Computed values

4H-carborundum [No. 186], carbon–oxygen complex (Cᵢ–Oᵢ), 4H polytype, charge -1, spin 1/2, about Cs symmetry, nucleus: Si with 4 C at 1.82 to 1.93 Å and 1 O at 1.93 Å, 1.82 Å from the atom with the most spin by HSE06 → net spin within the atom's Voronoi cell 0.024 electrons, s-orbital spin population in the atom's PAW sphere -0.003 electrons, p-projected spin magnetization within the atom's PAW sphere -0.006 electrons, d-orbital spin population in the atom's PAW sphere 0.014 electrons
elemental silicon-I, substitutional nickel, charge -1, spin 1/2, about Cs symmetry, nucleus: Si with 4 Si at 2.36 to 2.39 Å, 3.86 Å from the atom with the most spin, mean of 2 alike by DD-PBE0 on HSE06 geometries (remark: not the lowest state that a search found; the ground state is unsure) → net spin within the atom's Voronoi cell 0.002 electrons
HfO2 [Pca21], Si on Hf's site, charge -1, spin 1/2, about C1 symmetry, nucleus: Si with 3 O at 1.68 to 1.71 Å, part of the defect and with the most spin by DD-PBE0 on HSE06 geometries (remark: the electron may be partly the host's own) → net spin within the atom's Voronoi cell 0.596 electrons
low quartz (silicon dioxide), carbon–germanium complex (C_{Si}–Ge_{Si}), charge -1, spin 1/2, about C1 symmetry, nucleus: Si with 4 O at 1.58 to 1.63 Å, 3.25 Å from the atom with the most spin by HSE06 (remark: this charge is never the stable one) → net spin within the atom's Voronoi cell 0.006 electrons, s-orbital spin population in the atom's PAW sphere 0.003 electrons, p-projected spin magnetization within the atom's PAW sphere 0.003 electrons
beta-Si3N4 [P63/m], interstitial C, charge +3, spin 1/2, about Cs symmetry, nucleus: Si with 4 N at 1.70 to 1.86 Å, 2.83 Å from the atom with the most spin, mean of 2 alike by PBEsol on HSE06 geometries → net spin within the atom's Voronoi cell 0.013 electrons